Computed values

compound  symmetry  system  theory  result
KSbS2  C2/c  -  r2SCAN+rVV10  shortest Sb–S bond length 2.44 Å; shortest K–S bond length 3.17 Å
RbOH·H2O  Cmc21  -  DFT (r2SCAN)  low-frequency dielectric constant 6.4
SrYPt2As2  P63/mmc  -  PBEsol with spin–orbit coupling  electron-phonon coupling strength 0.47; percentage of the electron-phonon coupling constant λ from the three lowest branches 13 %; superconducting critical temperature Tc 0.56 K; anisotropic superconducting transition temperature 0.61 K; McMillan superconducting critical temperature 0.64 K; Tc (Allen-Dynes) 0.65 K
Sr3MgPtO6  R-3c  at 600 K  DFT (r2SCAN)  Λ_median of heat-carrying phonons 11 nm; median speed of heat-carrying phonons 3.0 km/s; median lifetime of heat-carrying phonons 3.1 ps